Within PBE+U, Cr8MnMg3O16 [Cm] is found to have a magnetic moment of 0.18 μB per atom.

Within PBEsol+D3, Al3Zn2 [C2/m] is found to have a density of states within about 0.2 eV of the Fermi level of 0.355 states/eV per atom.